DFT results

F-43m AlAs(110) on I-42d MgGeAs2(110) was studied in r²SCAN+rVV10 with HSE06 band edges (remark: not checked against measurements), where its barrier height for holes going from AlAs to MgGeAs2 equals -0.27 eV and its barrier height for electrons going from MgGeAs2 to AlAs equals 0.19 eV.
F-43m BeTe(110) on I-42d AgInS2(110), fit 2 was studied in r²SCAN+rVV10 with dielectric-dependent hybrid r²SCAN band edges (remark: this method missed its lab check), where its barrier height for holes going from BeTe to AgInS2 equals 0.33 eV and its barrier height for electrons going from AgInS2 to BeTe equals 1.30 eV.
Within r²SCAN+rVV10, a CuAlSe2(101) [I-42d]/MgGeP2(101) [I-42d] stack, coincidence cell 2 (remark: this method missed its lab check) is found to have a barrier height for holes going from CuAlSe2 to MgGeP2 of 0.35 eV and a barrier height for electrons going from MgGeP2 to CuAlSe2 of 0.19 eV.
Within r²SCAN+rVV10 with HSE06 band edges, Pnnm RuSb2(010) on R-3m Sr2NBr(10-11) is found to have a barrier height for holes going from RuSb2 to Sr2NBr of 0.03 eV and a barrier height for electrons going from Sr2NBr to RuSb2 of -2.33 eV.
R-3m MgCN2(01-12) on P4/nmm SnO(001) was studied in r²SCAN+rVV10 with HSE06 band edges, where its barrier height for holes going from MgCN2 to SnO equals -1.65 eV and its barrier height for electrons going from SnO to MgCN2 equals 3.14 eV.
P-4m2 InGaAs2(100) [zincblende (110)] on P-4m2 AlGaAs2(100) [zincblende (110)] was studied in r²SCAN+rVV10 with dielectric-dependent hybrid r²SCAN band edges (remark: not checked against measurements), where its barrier height for holes going from InGaAs2 to AlGaAs2 equals 0.46 eV and its barrier height for electrons going from AlGaAs2 to InGaAs2 equals -0.81 eV.
a LaP(100) [Fm-3m]/SrN6(001) [Fddd] stack was studied in r²SCAN+rVV10 with HSE06 band edges, where its barrier height for holes going from LaP to SrN6 equals 3.29 eV and its barrier height for electrons going from SrN6 to LaP equals -1.55 eV.
Within r²SCAN+rVV10, an InGaAs2(100) [P-4m2] [zincblende (110)]/CdS(110) [F-43m] stack (remark: not checked against measurements) is found to have a barrier height for holes going from InGaAs2 to CdS of 1.24 eV and a barrier height for electrons going from CdS to InGaAs2 of -0.03 eV.